Calculated properties

HLu3O4Se (0001) surface (space group R-3m) / band alignment in G0W0 (on r²SCAN's bands) / ionisation energy of the most stable surface (G₀W₀): 3.35 eV / E_vac − E_CBM (G_0W_0): -0.31 eV